{"formula": "reaction Ru(Me-amd)(CO)* → Ru(CO)* + Me-amd* on Ru(10-15) precovered with 11.8 O per nm²", "case": "1.35 nm² cell, Me-amd: N,N'-dimethylacetamidinate", "xc": "harmonic transition-state theory on optB88-vdW//rev-vdW-DF2", "remark": "the same calculation in rev-vdW-DF2 missed its lab check on clean surfaces' barriers; the layer rearranges into a higher form than its reference, and a lower one may exist; the saddle has no imaginary mode on a rigid slab; the search may have missed a lower arrangement of the layer; DFT didn't follow the whole path", "log10 of the backward rate constant in s⁻¹ (300 °C, per site at unit coverages)": -10.2}
{"formula": "the reaction Ir(EtCp)(chd)* + O* → Ir(cyclo[CH2CHCHCHCHCH])(EtCp)* + OH* on Ir(100)", "case": "chd: 1,3-cyclohexadiene", "xc": "harmonic transition-state theory on optB88-vdW//rev-vdW-DF2", "remark": "the same calculation in rev-vdW-DF2 missed its lab check on barriers; an adsorbate's ring lies on the surface, and has nearly left its metal; a lower path, on which other bonds change too, may exist", "log10 of the backward rate constant in s⁻¹ (300 °C, per site at unit coverages)": -29.1}
{"formula": "O2(a) → 2 O(a) over Rh(111) predosed with O to 9.9 atoms/nm²", "case": "1.01 nm² cell", "xc": "harmonic transition-state theory on rev-vdW-DF2", "remark": "this method missed its lab check on clean surfaces' barriers; the layer rearranges into a higher form than its reference, and a lower one may exist; the search may have missed a lower arrangement of the layer", "log10 of the backward rate constant in s⁻¹ (300 °C, per site at unit coverages)": -5.9}
{"formula": "reaction Al(C2H5)2(hfac)* → Al(C2H5)2* + hfac* on Al/Cu-terminated θ-CuAl2(101)", "case": "hfac: hexafluoroacetylacetonate", "xc": "harmonic transition-state theory on optB88-vdW//rev-vdW-DF2", "remark": "the same calculation in rev-vdW-DF2 missed its lab check on barriers; the surface itself rearranges; the path may rise further; only an estimate, as no saddle converged", "log10 of the backward rate constant in s⁻¹ (300 °C, per site at unit coverages)": 8.6}